Computed values

the bimolecular oxidative-addition reaction between Pt(CH2CHCH2)2(g) and H2(g) producing PtH2(CH2CHCH2)2(g) was studied in ωB97M-V//ωB97X-D3(BJ) (remark: this method missed its lab check on activation energies), where its enthalpy of the singlet transition state relative to the separated reactants at 298 K equals 72.3 kJ mol⁻¹.
Within r2SCAN-D4//ωB97X-D3(BJ), the gas-phase protolysis TiF4 + CH3CH(CH3)OH → Ti(CH3CH(CH3)O)F3 + HF (remark: the same calculation in ωB97M-V missed its lab check on activation energies; the saddle lies below the separated products) is found to have an enthalpy of the singlet transition state relative to the separated reactants at 298 K of 1.7 kJ mol⁻¹.